{"compound": "3C-SiC", "system": "vacant C site neighboring P replacing Si, 3C polytype, charge 0, spin 1/2, about Cs symmetry, nucleus: C with 4 Si at 1.88 to 1.89 Å, 1.89 Å from the atom with the most spin, mean of 2 alike", "method": "hybrid DFT (HSE06)", "smallest-magnitude principal component of the carbon-13 HFC tensor [MHz]": 5.83, "intermediate-magnitude principal value of the ¹³C hyperfine tensor [MHz]": 5.94, "A(¹³C) principal value (largest in magnitude) [MHz]": 15.1, "core-polarization contribution to the ¹³C isotropic hyperfine coupling constant [MHz]": -2.56}
{"compound": "C", "space_group": "Fd-3m", "system": "B on C's site next to S on C's site, charge 0, spin 1/2, about Cs symmetry, nucleus: C with 4 C at 1.52 to 1.55 Å, 3.92 Å from the atom with the most spin, mean of 2 alike", "method": "hybrid DFT (HSE06)", "smallest-magnitude principal component of the carbon-13 HFC tensor [MHz]": 23.7, "intermediate-magnitude principal value of the ¹³C hyperfine tensor [MHz]": 24.0, "A(¹³C) principal value (largest in magnitude) [MHz]": 28.2, "core-polarization contribution to the ¹³C isotropic hyperfine coupling constant [MHz]": -0.71}